First-principles data

bare Cu(111) slab, one impact of a neutral 50 eV Ar atom, incident at 55° from the normal, on a line that passes 1.26 Å from Cu at the top and 0.38 Å from Cu at the top, slab at 0 K | r²SCAN molecular dynamics (remark: one trajectory, not a mean) | max. Ar depth relative to the highest host atom (positive below, negative above) -1.21 Å | smallest projectile–Cu internuclear distance during the collision 1.46 Å | maximum Cu recoil energy in the slab 9.07 eV
dissociation of adsorbed SiH2I2 into SiHI2* and H* on Si-terminated TaSi2(10-12) bearing 7.9 CH3O per nm², 1.53 nm² cell | RPBE//rev-vdW-DF2 (remark: the layer has a lower arrangement that the search missed; the surface itself rearranges; counts from the reactant's rearranged layer; the top may be too high, as its layer is in a higher form than the reactant's; the search may have missed a lower arrangement of the layer; may include a further rebuilding of the surface; it binds differently on the clean surface; the clean surface's value is doubtful) | transition-state energy relative to that on the clean surface, both referenced to the gas phase 3.03 eV
hydrogen interstitial (H_i) in a-In-Ga-Zn-O with In:Ga:Zn = 10:1:1, 177-atom sample no. 5 | HSE06 + transition-state theory with r²SCAN prefactors (remark: a learned potential made the glass; the activation energy is too high, to judge by measurements) | base-10 logarithm of the defect diffusivity in cm²/s at 100 °C in the +1 charge state -18.5 | base-10 logarithm of the defect diffusivity in cm²/s at 200 °C in the +1 charge state -14.8 | base-10 logarithm of the defect diffusivity in cm²/s at 300 °C in the +1 charge state -12.4 | base-10 logarithm of the defect diffusivity in cm²/s at 400 °C in the +1 charge state -10.7
a single Ta adatom on bare TaC(100) | transition-state theory on r²SCAN+rVV10 (remark: this method missed its lab check on barriers) | hop frequency per pathway in the easiest direction at 25 °C 9.5e+06 s⁻¹ | hop frequency per pathway in the easiest direction at 100 °C 1.3e+08 s⁻¹ | hop frequency per pathway in the easiest direction at 250 °C 2.6e+09 s⁻¹ | hop frequency per pathway in the easiest direction at 400 °C 1.3e+10 s⁻¹
amorphous In-Zn oxide (In:Zn = 5:1), O atom (bonded to 4 In; to 3 In without the defect; 3.19 Å from the defect) at an O vacancy holding two H (charge 0; as two H on metals; the missing O was bonded to 3 In; nearest metals In at 1.8 Å, In at 2.3 Å, In at 2.4 Å, In at 3.1 Å and In at 3.3 Å) | LAK on r²SCAN geometries (remark: such values missed their lab check; a learned potential made the glass) | ¹⁷O quadrupole coupling C_Q (eQV_zz/h) 2.41 MHz
hydroxylated wurtzite ZnO(10-10), with 3.0 terminal OH, 3.0 bridging OH and 3.0 H2O per nm², reaction O-H* + MoO2Cl2 → O-MoO2Cl* + HCl (first ligand exchange), 1.34 nm² cell | RPBE//r²SCAN+rVV10 (remark: r2SCAN+rVV10 missed its lab check on barriers; other bonds change too) | reaction barrier with respect to the adsorbed initial state 0.61 eV | energy of the transition state with respect to the infinitely separated reactants 0.71 eV | reverse barrier (from the adsorbed state) 0.66 eV | effective barrier with desorption included (largest climb from any state to a later one along the reaction path) 0.71 eV
3C-SiC (F-43m), B on C's site next to B on C's site, 3C polytype, charge +1, spin 1/2, about Cs symmetry, nucleus: Si with 3 C at 1.88 to 1.89 Å and 1 B at 1.96 Å, 1.96 Å from the atom with the most spin, mean of 2 alike | r²SCAN on HSE06 geometries (remark: probably depends on the cell's size) | local spin population from Voronoi analysis 0.013 electrons
elementary step CH3OH* → CH2OH* + H* on (CH3)3CN-covered Mo(321) with 3.0 preadsorbed (CH3)3CN per nm², 1.67 nm² cell | harmonic transition-state theory on optB88-vdW//rev-vdW-DF2 (remark: the same calculation in rev-vdW-DF2 missed its lab check on clean surfaces' barriers; the layer has a lower arrangement that the search missed; the layer rearranges into a higher form than its reference, and a lower one may exist; the search may have missed a lower arrangement of the layer) | log10(k1/s⁻¹), forward step, T = 200 °C 4.2 | log10(k1/s⁻¹), forward step, T = 300 °C 5.7 | log10(k1/s⁻¹), forward step, T = 400 °C 6.7 | log10(k_rev/s⁻¹) at 300 °C, per site at unit coverages -1.4
α-cristobalite SiO2(101) with 2.4 OSiMe3 and 2.4 OH per nm², C atom (in C10H10Ni; bonded to H and 2 C, and to Si of the surface) of reacted NiCp2 (turned into C11H13Ni (with CH3 from the slab, on Si)), coverage 0.61 per nm² | PBEsol ΔSCF on r²SCAN+rVV10 geometries (remark: not checked against measurements; one of several forms of this termination; other products may be lower) | C 1s chemical shift referenced to the carbon atom bonded to 4 H in the free CH4 molecule -2.19 eV
amine-functionalized monoclinic HfO2(001) (3.8 bridging NH2 per nm², 3.8 bridging OH per nm²), band of the rock of NH2 bonded to two Hf (3 modes per cell) at the reacting site before the step N-H* + HfCl4 → N-HfCl3* + HCl, 1.1 nm² cell | r²SCAN+rVV10 (remark: such values missed their lab check in r2SCAN+rVV10) | harmonic freq. (intensity-weighted avg.) 582 cm-1 | harmonic wavenumber ν̃ of the deuterated analogue (D instead of H) 462 cm-1
bare GaN(10-10), ordered monolayer of the alcohol C10H5F17O (R-OH → RO* + H*, R = 1H,1H,2H,2H-perfluorodecyl, H* on a surface anion), 3.04 molecules per nm², 1 per cell | rev-vdW-DF2 (remark: this kind of calculation missed its lab check) | SAM thickness (uncoated surface's top atom to molecules' top atom, H atoms excluded) 12.3 Å
third transition state in the aqueous cleavage of the Hf-O bond of Hf(OSiH3)2(OH)-OSiH3 (a cluster model of a silicate of Hf) by H3PO4, 3 further explicit waters, etchant at 1 mol/L, a path on which the metal first binds the new group; at this point: Hf-O breaks | B3LYP-D4/C-PCM | Hf–O_LG distance (LG: leaving group) 2.856 Å | modulus of the imaginary frequency ωi 85 cm-1
an O vacancy in amorphous In-Ge oxide (In:Ge = 5:1), Fermi level at the conduction band minimum, against ½O2 | r2SCAN meta-GGA (remark: a learned potential made the glass; not checked against measurements) | σ of the defect formation energy E^f over all sampled sites for q = +2 0.67 eV
Pt(CH3)2(CO)2* dissociation into Pt(CH3)2(CO)* and CO* on Pt(111) | harmonic transition-state theory on RPBE//rev-vdW-DF2 | log10(k1/s⁻¹), forward step, T = 200 °C 12.3 | log10(k1/s⁻¹), forward step, T = 300 °C 12.5 | log10(k1/s⁻¹), forward step, T = 400 °C 12.6 | log10(k_rev/s⁻¹) at 300 °C, per site at unit coverages 9.2 | log10 of the reactive sticking probability at 300 °C 0.0
(0001)-oriented α-Al2O3 with a hydroxylated surface (15.3 bridging OH sites/nm²), band of the rock of SiH2 bonded to Cl and O (mixed with the antisymmetric Al-O stretch of O bonded to two Al and Si; one mode per cell) at the reacting site after the step O-H* + SiH2Cl2 → O-SiH2Cl* + HCl, 1.4 nm² cell | rev-vdW-DF2 (remark: such values missed their lab check in r2SCAN+rVV10; the product may have lower forms) | harmonic vibrational frequency 651 cm-1
F-terminated m-ZrO2(-111) (18.0 F nm⁻²), reaction Zr* + 4 F* + H(Me2amd)(g) → Zr vacancy + ZrF3(Me2amd)(g) + HF(g) (Me2amd = N,N'-dimethylacetamidinate) at a top Zr atom (originally bonded to 6 F; already out on the surface, 6.4 Å from its lattice site), in a rebuilt form of the surface, 1.33 nm² cell | RPBE//r²SCAN+rVV10 (remark: r2SCAN+rVV10 missed its lab check on which materials etch; the surface has many rebuilt forms, and lower ones may exist; the surface is metastable, as it has a lower form) | overall ΔE per removed atom 1.46 eV